Task: estimate the AM05 result for NaMgRbTe2 (No. 119) (remark: without LO-TO splitting).
Answer: highest zone-center phonon 239 cm-1

Q: What does PET-OMat-S (machine-learned potential) give for Al3Cu2Pt (No. 164) (remark: without LO-TO splitting)?
A: The highest zone-center phonon is 300 cm-1.

Q: What does SevenNet-l3i5 (machine-learned potential) give for Ga2AuPd (No. 123) (remark: doubtful: it relaxed to a cell whose proportions differ from the given one's by over 8%; without LO-TO splitting)?
A: The highest zone-center phonon is 175 cm-1.

Q: What does DFT-PBEsol give for AgBiS (P1) (remark: without LO-TO splitting)?
A: The highest zone-center phonon is 261 cm-1.

Q: What does DFT-PBEsol give for BiIn2S (No. 123) (remark: without LO-TO splitting)?
A: The highest zone-center phonon is 162 cm-1.

Q: What does MACE-MPA-0 (machine-learned potential) give for MnPd8 (No. 139) (remark: without LO-TO splitting)?
A: The highest zone-center phonon is 190 cm-1.

Task: estimate the DFT-HSE06 result for BiIn (No. 225) (remark: without LO-TO splitting).
Answer: highest zone-center phonon 89 cm-1

Task: estimate the PET-OMAD-S+D3(BJ) (machine-learned potential) result for TiSr2Ba2GeS8 (No. 6) (remark: without LO-TO splitting).
Answer: highest zone-center phonon 475 cm-1

Task: estimate the SevenNet-0 (machine-learned potential) result for LiAuCl2 (R-3m) (remark: without LO-TO splitting).
Answer: highest zone-center phonon 284 cm-1

Q: What does MEAM (force field) give for Ni5Mn (No. 189) (remark: without LO-TO splitting)?
A: The highest zone-center phonon is 293 cm-1.

Q: What does DFT-PBEsol give for AlRu3U2 (No. 194) (remark: without LO-TO splitting)?
A: The highest zone-center phonon is 443 cm-1.

Q: What does optB88-vdW give for IrCsS2 (No. 160) (remark: without LO-TO splitting)?
A: The highest zone-center phonon is 338 cm-1.

Task: estimate the rVV10 result for Pt2TaSnSe8 (No. 10) (remark: without LO-TO splitting).
Answer: highest zone-center phonon 222 cm-1

Q: What does PET-OMat-S (machine-learned potential) give for InGa2TiP4 (P-42m) (remark: without LO-TO splitting)?
A: The highest zone-center phonon is 369 cm-1.

Q: What does DFT-PBEsol give for RhSc2Mg (No. 123) (remark: without LO-TO splitting)?
A: The highest zone-center phonon is 242 cm-1.

Task: estimate the r²SCAN+D3(BJ) result for C12H11Cl3CoN6 (No. 2) (remark: without LO-TO splitting).
Answer: highest zone-center phonon 3434 cm-1